DFT results

With PET-MAD-S 1.6 (machine-learned potential), we obtain for Zn2Sn2P2BiSb (P1) an arithmetic mean of the Voigt and Reuss shear moduli of 29.14 GPa, an E_VRH of 73.84 GPa, a maximum phonon frequency at Γ (simulation cell) of 321.8 cm-1, a mixing enthalpy with respect to Cc ZnSnPSb and Cc ZnSnPBi of 1.257 meV/atom, a Poisson's ratio νH in the Hill approximation of 0.267 and a polycrystalline P-wave velocity of 3.979 km s⁻¹.